DFT results

We ran B3LYP-D4/C-PCM with 12 explicit outer waters on [NbOCl2(OH)2(H2O)]⁻ in aqueous solution (octahedral, S = 0) and found that its d_avg(Nb–Cl) is 2.508 angstrom, its average Nb–O(oxo) bond length is 1.741 angstrom, its average Nb–O distance to the hydroxo ligands is 1.958 angstrom, its mean Nb–O(H2O) bond length is 2.407 angstrom, its number of hydrogen bonds accepted from the solute by outer-shell water molecules is 4 and its number of solute–outer water hydrogen bonds with the solute as acceptor is 7. When [NbOCl(OH)2(H2O)2](aq) (octahedral, S = 0) is calculated with B3LYP-D4/C-PCM with 12 explicit outer waters, the d_avg(Nb–Cl) is 2.571 angstrom, the average Nb–O(oxo) bond length is 1.741 angstrom, the average Nb–O distance to the hydroxo ligands is 1.917 angstrom, the mean Nb–O(H2O) bond length is 2.319 angstrom, the number of hydrogen bonds accepted from the solute by outer-shell water molecules is 6 and the number of solute–outer water hydrogen bonds with the solute as acceptor is 5.